Ag₂Nb₃O₉ (space group P1, No. 1); r²SCAN; volumetric mass density 6.00 g/cm^3; ΔE vs. competing phases 30 meV atom⁻¹; cohesive energy of the solid 5.80 eV per atom; N(EF) 0.27 per eV per atom
inverse spinel diiron nickel tetraoxide (space group Imma, No. 74); r²SCAN; volumetric mass density 5.44 g/cm^3; ΔE vs. competing phases -42 meV atom⁻¹; cohesive energy of the solid 5.19 eV per atom [expt.: NiFe2O4 (Fd-3m): density = 5.38 g/cm³ (theoretical (fully dense) density)]